First-principles data

| Crystal | Space group | System | Method | DOS within ~0.4 eV of EF [states/eV per atom] |
|---|---|---|---|---|
| tetragonal Al2Pd2La | P4/nmm | neutral lanthanum on the aluminum site (La_Al) (4-fold site), cell size N_atoms = 30 | r²SCAN+D3(BJ)-ATM | 0.652 |